{"formula": "ZrSiO₄", "sg": "#141", "case": "oxygen–silicon divacancy, charge -1, spin 1/2, about C1 symmetry, nucleus: Zr with 8 O at 2.07 to 2.28 Å, 2.07 Å from the atom with the most spin", "xc": "HSE06", "remark": "this charge is never the stable one; the isotropic part is numerically unsure by about 3 MHz; the isotropic part lacks core polarization", "smallest-magnitude principal value of the ⁹¹Zr hyperfine tensor [MHz]": -2.78, "A(⁹¹Zr) principal value (middle in magnitude) [MHz]": 6.11, "largest-magnitude principal value of the ⁹¹Zr hyperfine tensor [MHz]": 6.23}
{"formula": "hydroxylated hexagonal La2O3(0001), with 10.0 OH per nm²", "case": "surface O atom (bonded to H and 2 La; 0.1 Å above the adsorbate-free surface's top heavy atom) beside reacted HCOOH (split into CHO2 (on La) and H (on O)), coverage 0.83 per nm²", "xc": "PBEsol ΔSCF on r2SCAN+rVV10 geometries", "remark": "its lab check passed, but had no case like this; one of several forms of this termination; the surface is metastable, as it has a lower form; other products may be lower; a little less sure, as it converged slowly", "O 1s binding energy (referenced to the vacuum level of the adsorbate-free surface, calibrated to one measured line) [eV]": 534.16}
{"formula": "HCOO* on hfac-precovered Ir(211) (1.6 hfac/nm²)", "case": "1.82 nm² cell, hfac: hexafluoroacetylacetonate", "xc": "RPBE//rev-vdW-DF2", "remark": "the same calculation in rev-vdW-DF2 missed its lab check on clean surfaces; the clean surface's cell may differ in width", "E_ads − E_ads(clean surface), positive if weaker [eV]": 0.12}
{"formula": "amorphous In-Ga-Zn-O (In:Ga:Zn = 1:1:2)", "case": "O atom (neighbours Ga at 1.82 Å (which has 4 O), Zn at 1.93 Å (4 O), Ga at 1.93 Å (4 O); 2.91 Å from the defect) at an O vacancy (charge 0; the missing O was bonded to 2 In and 1 Ga; nearest metals Ga at 1.5 Å, In at 1.7 Å, In at 2.2 Å, Ga at 3.3 Å and Ga at 3.5 Å)", "xc": "r2SCAN with a full core hole", "remark": "such values missed their lab check; a learned potential made the glass", "O K-edge XANES onset shift (same atom, with defect minus without) [eV]": -0.44, "O K-edge absorption centroid shift relative to the same atom without the defect [eV]": 0.27}
{"formula": "ZnTe", "case": "Te vacancy, charge +2, no free-carrier scattering", "xc": "HSE06 (partly with r2SCAN force constants) + T-matrix and Boltzmann transport", "remark": "the same calculation in r2SCAN missed its lab check on dopants that give free carriers; the defect's scattering is probably a little low; a lower structure may have been missed; this charge state may not be the stable one", "lattice thermal conductivity κL (300 K, 1e17 defects/cm³) [W m-1 K-1]": 17.9, "phonon heat conductivity for 1 × 10¹⁸ defects per cubic centimetre at room temperature [W m-1 K-1]": 17.3, "lattice thermal conductivity κl (300 K, 1e19 defects/cm³) [W m-1 K-1]": 13.8, "κ_latt(300 K) at a defect concentration of 1×10²⁰ cm⁻³ [W m-1 K-1]": 6.32, "lattice part of the thermal conductivity at room temperature with 1 × 10²¹ defects per cm³ [W m-1 K-1]": 2.04}
{"formula": "the gas-phase protolysis Ru(CH2CHCH2)2(cod) + CH3OH → Ru(CH2CHCH2)(CH3O)(cod) + CH3CHCH2", "case": "cod: 1,5-cyclooctadiene", "xc": "ωB97X-D3(BJ)", "entropy of the singlet transition state relative to the separated reactants at 298 K and 1 bar [J/(mol K)]": -166.4, "zero-point energy of the singlet transition state relative to the separated reactants [kJ/mol]": -7.8}
{"formula": "gaseous SnCl2(NEtMe)", "case": "name: dichloro(ethylmethylamido)tin", "xc": "binary-encounter-Bethe (BEB) theory on G0W0 levels//ωB97X-D3(BJ)", "remark": "not checked against measurements", "electron energy at the peak of the ionisation cross section [eV]": 66}
{"formula": "VC", "sg": "Fm-3m", "case": "in tension along [111], other stresses relaxed", "xc": "RPBE", "σ_true (tension, ε = 1%) [GPa]": 4.53, "σ_true (tension, ε = 2.5%) [GPa]": 11.3, "σ_true (tension, ε = 5%) [GPa]": 21.9, "σ_true (tension, ε = 7.5%) [GPa]": 31.8}
{"formula": "c-BN", "case": "B-site Zn, charge +1, spin 1, about C3v symmetry, nucleus: B with 4 N at 1.52 to 1.57 Å, 1.52 Å from the atom with the most spin, mean of 3 alike", "xc": "PBEsol on HSE06 geometries", "¹¹B isotropic HFCC [MHz]": -3.50, "axial part b of the boron-11 hyperfine tensor (where A∥ = a + 2b) [MHz]": 0.35, "¹¹B quadrupolar coupling constant CQ [MHz]": -0.29, "Voronoi atomic spin population ρ [electrons]": 0.000}
{"formula": "AlN", "case": "Al-site Zr complexed with interstitial H, charge +1, spin 1/2, about Cs symmetry, nucleus: Al with 4 N at 1.88 to 1.90 Å, 3.63 Å from the atom with the most spin", "xc": "DD-PBE0 on HSE06 geometries", "remark": "this charge is never the stable one; the isotropic part lacks core polarization", "isotropic hyperfine parameter a for ²⁷Al [MHz]": 8.40, "axial part b of the aluminum-27 hyperfine interaction (A∥ = A_iso + 2b) [MHz]": 0.84}
{"formula": "MoOI₃ adsorbed on the (110) facet of tetragonal-phase MoSi₂ terminated by molybdenum and silicon", "xc": "rev-vdW-DF2", "d_min(Mo–Si), adsorbate Mo to surface Si [angstrom]": 2.52, "shortest adsorbate-surface Mo-Mo bond length [angstrom]": 2.90, "d_min(I–Mo), adsorbate I to surface Mo [angstrom]": 2.85, "d_min(I–Si), adsorbate I to surface Si [angstrom]": 3.09, "d_min(O–Mo), adsorbate O to surface Mo [angstrom]": 2.06, "longest intra-adsorbate Mo-I bond length [angstrom]": 2.86}
{"formula": "Si-N cleavage reaction in silicon nitride wet etching by aqueous OH⁻ (model cluster SiF₃-NHSiH₃)", "case": "6 further explicit waters, etchant at 1 mol/L, associative path", "xc": "ωB97M-V/SMD//B3LYP-D4", "remark": "this method missed its lab check; the change with temperature is unreliable; ωB97M-V's Si-N barriers are far below those from measured etch rates", "activation free energy at 80 °C (largest rise from the reactants or any earlier minimum) [kJ/mol]": 63.6, "common logarithm of the transition-state theory (TST) rate per bond per second in 1 molar etchant at 80 °C": 3.5}
{"formula": "amorphous In-Ga-Zn oxide (In:Ga:Zn = 1:3:6)", "case": "O atom (bonded to 3 Ga; to 2 Ga and 1 Zn without the defect; 1.95 Å from the defect) at an O vacancy (charge +2; the missing O was bonded to 2 Ga and 1 Zn; nearest metals Ga at 1.6 Å, Ga at 2.0 Å, Zn at 2.4 Å, Ga at 3.3 Å and Zn at 3.3 Å)", "xc": "LAK on r2SCAN geometries", "remark": "such values missed their lab check; a learned potential made the glass; includes a lasting rearrangement of the glass", "NQCC C_Q for ¹⁷O [MHz]": 6.53}
{"formula": "a-In-Ga-O (cation ratio In:Ga = 3:1)", "case": "In atom (neighbours O at 2.03, 2.05, 2.15 and 2.21 Å; nearest metal Ga at 3.12 Å; 2.26 Å from the defect) at an O vacancy (charge +1; the missing O was bonded to 2 In and 1 Ga; nearest metals Ga at 1.7 Å, In at 2.3 Å, In at 2.4 Å, In at 3.1 Å and Ga at 3.5 Å)", "xc": "r²SCAN", "remark": "a learned potential made the glass; this form is never the stable one in HSE06", "s-orbital spin population in the atom's PAW sphere [electrons]": 0.002, "np↑ − np↓ within the atomic PAW sphere [electrons]": 0.003, "d-orbital spin population in the atom's PAW sphere [electrons]": 0.008}
{"formula": "HfO₂:(Sc,H) in the polar Pca2₁ phase, 3.12% cation-site Sc and 1.56% anion-site H", "case": "stress-free, one quasi-random Hf31ScO63H cell, uniform polarization reversal through the tetragonal structure", "xc": "LDA", "remark": "the same calculation in r2SCAN+rVV10 missed its lab check; real films switch at far lower fields", "intrinsic Ec from the steepest slope of the path (forward) [MV/cm]": 18.7, "intrinsic coercive field from the maximum slope of the switching path, backward [MV/cm]": 18.2}
{"formula": "elementary step SiH₂Cl₂* → SiHCl₂* + H* on the Si-precovered (15.8 per nm²) Si-terminated PtSi(011) surface, axes b < a < c", "case": "1.58 nm² cell", "xc": "optB88-vdW//rev-vdW-DF2", "remark": "not checked against measurements; the surface itself rearranges; the layer rearranges into a higher form than its reference, and a lower one may exist; the layer rearranges into a lower form than its reference; an adsorbed state may be short-lived; the search may have missed a lower arrangement of the layer", "ΔE_rxn (species adsorbed separately) [eV]": -1.26}
{"formula": "a-In-Ga-O (cation ratio In:Ga = 2:1)", "case": "O atom (bonded to 3 In and 1 Ga; 2.41 Å from the defect) at an O vacancy holding two H (charge 0; as two H on metals; the missing O was bonded to 1 In and 2 Ga; nearest metals Ga at 2.0 Å, Ga at 2.1 Å, In at 2.4 Å, In at 2.9 Å and Ga at 3.6 Å)", "xc": "r²SCAN", "remark": "such values missed their lab check; a learned potential made the glass", "NQCC C_Q for ¹⁷O [MHz]": -2.43, "quadrupolar asymmetry": 0.72}
{"formula": "a-Ga-Zn-O (cation ratio Ga:Zn = 2:1)", "case": "Ga atom (bonded to 4 O; 2.76 Å from the defect) at an O vacancy (charge 0; the missing O was bonded to 2 Ga and 1 Zn; nearest metals Zn at 1.3 Å, Ga at 1.6 Å, Ga at 2.8 Å, Ga at 3.2 Å and Ga at 3.5 Å)", "xc": "r²SCAN", "remark": "such values missed their lab check; a learned potential made the glass; includes a lasting rearrangement of the glass", "⁷¹Ga QCC (C_Q) [MHz]": 20.0, "quadrupolar asymmetry": 0.42}
{"formula": "rhenium-doped 2H-MoS₂ (P63/mmc) at a doping level of 5.8×10²⁰ atoms/cm³ (3.12% Mo-site substitution)", "case": "bulk layered crystal, periodic array of neutral dopants, at the undoped r2SCAN+rVV10 lattice, no spin-orbit coupling", "xc": "TASK on r2SCAN+rVV10 geometries", "remark": "the same calculation in HSE06 missed its lab check", "Drude effective mass in the c direction of the dopant-free host with the same number of electrons in rigid bands [m_0]": 10.2, "optical effective mass normal to c of the undoped host at the same electron density in the rigid-band approximation [m_0]": 0.502}
{"formula": "α-TeO₂", "case": "Te-site Sr", "xc": "r²SCAN", "closest strontium–oxygen distance, charge state 0 [angstrom]": 2.40, "Sr dopant offset from the lattice site at q = 0 [angstrom]": 0.62, "closest strontium–oxygen distance, charge state -2 [angstrom]": 2.42, "Sr dopant offset from the lattice site at q = -2 [angstrom]": 0.56}
{"formula": "Al₂Pt", "sg": "#225", "case": "freestanding NW (wire axis ∥ [110], D = 1.46 nm), 41 atoms per repeat, as Al27Pt14, 300 K, current along the wire", "xc": "PBEsol on rescaled r2SCAN geometries", "remark": "not checked against measurements", "ballistic-limit conductance (chemical potential shift Δμ = -0.2 eV) [G₀]": 9.64, "ballistic-limit conductance (chemical potential shift Δμ = -0.1 eV) [G₀]": 9.89, "ballistic-limit conductance (chemical potential shift Δμ = +0.1 eV) [G₀]": 9.46, "ballistic-limit conductance (chemical potential shift Δμ = +0.2 eV) [G₀]": 10.9}
{"formula": "gaseous B(iPr)3", "case": "name: triisopropylborane", "xc": "ωB97M-V//ωB97X-D3(BJ)", "C 2p contribution to the orbital from which the electron is removed in vertical ionisation [%]": 59, "H 1s contribution to the orbital from which the electron is removed in vertical ionisation [%]": 20, "B 2p contribution to the orbital from which the electron is removed in vertical ionisation [%]": 17, "root-mean-square radius of the orbital emptied on vertical ionisation [angstrom]": 2.1}
{"formula": "amorphous In-Ga-Zn-O (In:Ga:Zn = 4:1:1)", "case": "In atom (bonded to 6 O; 2.58 Å from the defect) at interstitial H (charge -1; as a hydroxyl; nearest metals Zn at 2.3 Å, In at 2.6 Å, In at 2.6 Å, Zn at 2.9 Å and In at 3.0 Å)", "xc": "r²SCAN", "remark": "not checked against measurements; a learned potential made the glass; it may ionize in a larger cell; metals trap two of the electrons, and in HSE06 such forms are almost never as stable as charge +1; without the cell's charged background, about 0.2 eV higher per unit of positive charge; with the core hole its sign may differ", "initial-state In 1s core-level shift (CLS) from the mean In binding energy in the defect-free film [eV]": -0.12, "initial-state ΔBE(In 1s) vs. the same atom without the defect [eV]": -0.06}
{"formula": "reaction Cu(hfac)2* + H* → Cu(hfac)* + Hhfac* on Cu(111)", "case": "Hhfac: hexafluoroacetylacetone (enol), hfac: hexafluoroacetylacetonate", "xc": "optB88-vdW//rev-vdW-DF2", "remark": "the same calculation in rev-vdW-DF2 missed its lab check; a lower path, on which other bonds change too, may exist; a lower minimum lies just before the saddle; only an estimate, as no saddle converged", "E_act vs. separately adsorbed reactants [eV]": 1.10}
{"formula": "non-crystalline GeSe", "case": "reaction Ge-Ge + HF → Ge-F + H-Ge of one molecule with one Ge-Ge bond, at one 2.59 Å bond picked for a low transition state, with the attacked Ge bonded to 2 Se and 1 Ge, and the leaving Ge to 3 Se and 1 Ge at angles of 107°, 116° and 122° to the bond, before the molecule comes", "xc": "r2SCAN+rVV10", "remark": "a learned potential made the glass", "net Bader charge of the germanium atom under attack [e]": 0.52, "leaving Ge Bader charge [e]": 0.66}
{"formula": "amorphous In-Ga-Zn-O (In:Ga:Zn = 1:2:1)", "case": "Ga atom (bonded to 5 O at 1.88 to 2.00 Å), defect-free, quenched sample 7", "xc": "r2SCAN with semicore states", "remark": "such values missed their lab check; a learned potential made the glass", "⁷¹Ga QCC (C_Q) [MHz]": -10.4}
{"formula": "alpha-cristobalite SiO₂ (101) surface carrying 4.9 × 10¹⁴ single silanols/cm²", "case": "band of the Mo-O stretch of O bonded to Mo (the higher in wavenumber of 2 such; one mode per cell) at the reacting site after the step O-SiMe3* + MoO2Cl2 → O-MoO2Cl* + SiMe3Cl (earlier: SiMe3(NMe2) binds at O-H and loses NMe2 as HNMe2), 1.6 nm² cell", "xc": "r2SCAN+rVV10", "remark": "not checked against measurements; the product may have lower forms", "infrared intensity per cell for polarization perpendicular to the surface [km/mol]": 360}
{"formula": "dissociation of adsorbed CH₃CH₂OH into adsorbed CH₂CH₂OH and H on the Rh(111) surface precovered with 1.9 MeCp ligands per nm²", "case": "1.57 nm² cell", "xc": "RPBE//rev-vdW-DF2", "reverse activation barrier from the separately adsorbed products [eV]": 0.61}
{"formula": "bare Ta(110) facet", "case": "reaction N2H4 → NHNH2* + H* (dissociative adsorption), 1.23 nm² cell", "xc": "r2SCAN+rVV10", "remark": "this method missed its lab check on barriers", "transition-state energy relative to the adsorbed state [eV]": 0.25, "ETS relative to separated reactants [eV]": -1.63, "reverse barrier [eV]": 2.29}
{"formula": "monoclinic HfO₂", "case": "Hf-site Si complexed with Hf-site W, net spin 1 μB at charge -1 and 2 μB at charge -2, in a metastable form at charge -1", "xc": "r²SCAN", "remark": "may be a broken-symmetry spin state", "generalized coordinate change ΔQ, charge states -1/-2 [amu^½ Å]": 3.67, "maximum ionic displacement between the -1 and -2 charge states [angstrom]": 0.33}
{"formula": "gaseous Co(CO)(NO)(NMe3)", "case": "name: carbonyl(nitrosyl)(trimethylamine)cobalt", "xc": "PBE0-D3(BJ)//ωB97X-D3(BJ)", "remark": "not checked against measurements", "vertical ionisation energy (VIE) [eV]": 6.64, "first adiabatic ionization energy [eV]": 6.42, "adiabatic electron affinity EA_ad [eV]": 0.42, "vertical detachment energy (VDE) of the anion [eV]": 0.80}
{"formula": "MgO", "case": "Mg-site Ag, charge +2, spin 1/2, about D4h symmetry, nucleus: O with 5 Mg at 2.11 to 2.13 Å and 1 Ag at 2.17 Å, 2.17 Å from the atom with the most spin, mean of 2 alike", "xc": "HSE06", "¹⁷O isotropic hyperfine coupling constant [MHz]": -53.7, "¹⁷O anisotropic hfi parameter (A∥ − a)/2 [MHz]": -41.1, "nuclear quadrupole coupling constant of ¹⁷O [MHz]": -5.37, "η_EFG": 0.00, "Voronoi atomic spin population ρ [electrons]": 0.245, "s-orbital spin population in the atom's PAW sphere [electrons]": 0.008}